{"formula": "orthorhombic B2CsO6Ta", "sg": "Pmn2_1", "case": "(110) facet, top layer BO2, then 2 O, from the bulk band edges", "xc": "HSE06", "E_vac − E_CBM [eV]": 2.06}
{"formula": "hexagonal beryllium nitride", "sg": "P6_3/mmc", "case": "(10-10) facet, top layer Be2N, then Be2N2, from the bulk band edges", "xc": "r2SCAN", "E_vac − E_CBM [eV]": 1.17}
{"formula": "CeY3S6", "sg": "P21/m", "case": "(100) surface, ending in Ce over S, from the bulk band edges", "xc": "r2SCAN", "E_vac − E_CBM [eV]": 3.33}
{"formula": "chalcopyrite In0.5Al0.5As", "case": "(001) facet, top layer half a plane of InAl, then 2 As, from the bulk band edges", "xc": "HSE06", "E_vac − E_CBM [eV]": 3.55}
{"formula": "YScO3", "sg": "Ibca", "case": "(111) surface, ending in O over 2 O, from the bulk band edges", "xc": "r2SCAN", "E_vac − E_CBM [eV]": 1.71}
{"formula": "monoclinic BBaLaS4", "sg": "P2_1/m", "case": "(001) facet, top layer Ba, then S, from the bulk band edges", "xc": "r2SCAN", "E_vac − E_CBM [eV]": 1.09}
{"formula": "RbMnCl3", "sg": "Pm-3m", "case": "(210) surface, ending in half a plane of RbCl over MnCl2, from the bulk band edges", "xc": "r2SCAN+U", "E_vac − E_CBM [eV]": 2.48}
{"formula": "triclinic C10H15CaNO9P2", "sg": "P-1", "case": "(010) facet, top layer H, then O, 3 H, H2O2, H, C2H and CaC4HO4, from the bulk band edges", "xc": "HSE06", "E_vac − E_CBM [eV]": 2.86}
{"formula": "orthorhombic zinc beryllium oxide Zn2BeO3", "sg": "Imm2", "case": "(010) facet, top layer Zn, then O, from the bulk band edges", "xc": "r2SCAN", "E_vac − E_CBM [eV]": 3.74}
{"formula": "2H-tin disulfide", "sg": "P-3m1", "case": "(0001) facet, top layer S, then Sn, from the bulk band edges", "xc": "HSE06", "E_vac − E_CBM [eV]": 5.00, "measured": "SnS2 (P-3m1): electron affinity 4.24 eV"}
{"formula": "trigonal B2CdFKO6Zn2", "sg": "P-31c", "case": "(10-10) facet, top layer Zn2F (out of Zn2B2O2F), then 2 O, B2O2 (out of Zn2B2O2F) and 2 O, from the bulk band edges", "xc": "HSE06", "E_vac − E_CBM [eV]": 2.56}
{"formula": "orthorhombic AsCu3S4", "case": "(100) facet, top layer Cu2S2, then CuAsS2, from the bulk band edges", "xc": "HSE06", "E_vac − E_CBM [eV]": 5.25}
{"formula": "cinnabar mercury telluride", "case": "(10-12) facet, top layer Te, then Hg3Te, from the bulk band edges", "xc": "r2SCAN+rVV10", "E_vac − E_CBM [eV]": 4.33, "measured": "HgTe (F-43m): electron affinity 5.5 eV"}
{"formula": "Bi2InS4Cl", "sg": "C2/m", "case": "(20-3) surface, ending in S over half a plane of Cl, S and Bi, from the bulk band edges", "xc": "HSE06", "E_vac − E_CBM [eV]": 4.95}
{"formula": "monoclinic cesium fluorosulfate", "sg": "P2_1/c", "case": "(001) facet, top layer OF, then 2 O, from the bulk band edges", "xc": "r2SCAN", "E_vac − E_CBM [eV]": 0.91}
{"formula": "monoclinic Na(CH4ON2)Cl·H2O", "sg": "C2", "case": "(20-1) facet, top layer H, then HCl, from the bulk band edges", "xc": "HSE06", "E_vac − E_CBM [eV]": 1.15}
{"formula": "tetragonal yttrium oxyfluoride", "case": "(001) facet, top layer F, then Y, from the bulk band edges", "xc": "HSE06", "E_vac − E_CBM [eV]": 5.37}
{"formula": "triclinic iron chromium fluoride FeCrF5", "sg": "P-1", "case": "(1-13) facet, top layer F, then FeCrF3, from the bulk band edges", "xc": "r2SCAN+U", "E_vac − E_CBM [eV]": 3.86}
{"formula": "tetragonal niobium iridium indium antimonide Nb2Ir2InSb", "sg": "I-42d", "case": "(110) facet, top layer Nb2Ir2InSb, then Nb2Ir2InSb, from the bulk band edges", "xc": "HSE06", "E_vac − E_CBM [eV]": 3.52}
{"formula": "barite-type barium tetrafluoroberyllate", "case": "(001) facet, top layer F, then F and Ba, from the bulk band edges", "xc": "HSE06", "E_vac − E_CBM [eV]": -0.08}
{"formula": "Sr3Al2O6", "sg": "I4/mmm", "case": "(105) surface, ending in O over O, from the bulk band edges", "xc": "HSE06", "E_vac − E_CBM [eV]": 1.75}
{"formula": "triclinic C5H9CdClN2S3", "sg": "P-1", "case": "(-111) facet, top layer 3 H, then H, from the bulk band edges", "xc": "HSE06", "E_vac − E_CBM [eV]": 1.70}
{"formula": "trigonal manganese niobium oxide Mn3Nb6O11", "sg": "P-3m1", "case": "(10-10) facet, top layer half a plane of O, then MnO, from the bulk band edges", "xc": "HSE06", "E_vac − E_CBM [eV]": 3.08}
{"formula": "SnI2", "sg": "C2/m", "case": "(001) surface, ending in half a plane of Sn over I, from the bulk band edges", "xc": "r2SCAN+rVV10", "E_vac − E_CBM [eV]": 3.52}
{"formula": "monoclinic copper scandium oxide Cu2ScO4", "sg": "C2/c", "case": "(111) facet, top layer Cu, then 2 O, from the bulk band edges", "xc": "r2SCAN", "E_vac − E_CBM [eV]": 5.33}
{"formula": "orthorhombic cuprous oxide", "sg": "Cmcm", "case": "(110) facet, top layer Cu, then O, from the bulk band edges", "xc": "r2SCAN", "E_vac − E_CBM [eV]": 4.96, "measured": "Cu2O (cuprite, Pn-3m): electron affinity 3.3 eV (approximate)"}
{"formula": "tetragonal ordered Mg0.25Cd0.5Zn0.25Se", "sg": "I-4", "case": "(102) facet, top layer MgCd2ZnSe3, then Se, from the bulk band edges", "xc": "r2SCAN+rVV10", "E_vac − E_CBM [eV]": 4.44}
{"formula": "Cu2GaAlSe4", "sg": "I-42m", "case": "(001) surface, ending in half a plane of Cu over 2 Se, from the bulk band edges", "xc": "HSE06", "E_vac − E_CBM [eV]": 3.82}
{"formula": "orthorhombic barium metatantalate", "sg": "Pmma", "case": "(001) facet, top layer 2 O, then Ta2O2, from the bulk band edges", "xc": "r2SCAN", "E_vac − E_CBM [eV]": 3.62}
{"formula": "C6H5K2NaO7", "sg": "P-1", "case": "(010) surface, ending in K over 2 O, from the bulk band edges", "xc": "r2SCAN+rVV10", "E_vac − E_CBM [eV]": -0.04}
{"formula": "tetragonal magnesium nickel oxide MgNiO2", "sg": "P4/mmm", "case": "(210) facet, top layer NiO, then MgO, from the bulk band edges", "xc": "r2SCAN+U", "E_vac − E_CBM [eV]": 2.07}
{"formula": "monoclinic calcium aluminum arsenide Ca3Al2As4", "sg": "C2/c", "case": "(10-1) facet, top layer Al, then CaAs, from the bulk band edges", "xc": "r2SCAN", "E_vac − E_CBM [eV]": 2.57}